DFT results

1. PdNi2Sn4 (C2/m), (110) surface, 7.8 Å film: r2SCAN+SOC (remark: doubtful: it includes the strain energy of another functional's geometry) surface energy per unit area 1.08 J/m^2
2. Al4Ba2Ga3Zn (No. 115), neutral Al monovacancy (site 2 of 3), 30-atom supercell, referenced to the pure elements: r2SCAN+SOC (remark: doubtful: it includes the strain energy of another functional's geometry) formation energy 1.02 eV